First-principles data

compound  space group  system  theory  result
MgSc4PdCu2  R-3m  (11-20) surface, 4.7 Å film  HSE12s  electronic density of states near the Fermi level (within about 0.2 eV) 0.748 states/eV per atom
Au2Tm (001) surface  #139  4.5 Å film  DFT (PBEsol)  electronic density of states near the Fermi level (within about 0.2 eV) 3.545 states/eV per atom; spin polarization near EF -94.37 %; maximum site-projected spin moment 1.328 μB